Calculated properties

| Formula | Space group | Case | Theory | Remark | Result |
|---|---|---|---|---|---|
| ZnPt | P213 | (001) surface, 7.3 Å film | PBEsol | - | E_vac − EF 5.0 eV |
| In6P2As3Sb | Cm | - | r²SCAN | - | V/N 29 Å³/atom |
| orthorhombic cesium lead bromide | - | (010)-oriented surface, film thickness 6.8 Å | PBE | - | computed minimum vertical band gap 3.519 eV |
| WMoTe4 | P-6m2 | neutral tellurium vacancy (next to 3 Mo), 24-site supercell, all Δμ = 0 relative to the elemental phases | LDA | doubtful: it includes the strain energy of another functional's geometry | defect formation energy 3.2 eV |
| elpasolite Na2LiAlH6 | - | lead atom occupying a lithium lattice site, on 1 of 4 sublattice sites | PBEsol | - | computed maximum bandgap in the neighbourhood of the Fermi energy 1.324 eV; computed energy of the lowest unoccupied state relative to the highest occupied state 0.000 eV |
| TiTaW2 | Cmm2 | (010)-oriented surface, film thickness 4.6 Å | PBE | - | density of electronic states g(E) within roughly 0.2 eV on either side of the Fermi level 1.337 states/eV per atom |
| pyrargyrite (silver thioantimonite) | - | tin atom occupying an antimony lattice site, on 1 of 6 sublattice sites | PBE | doubtful | net spin magnetic moment per cell 0.413 μB; largest on-site spin moment 0.041 μB |
| Co2HfSi2 | I4/mmm | - | SCAN | - | density of electronic states g(E) within roughly 0.4 eV on either side of the Fermi level 0.443 states/eV per atom |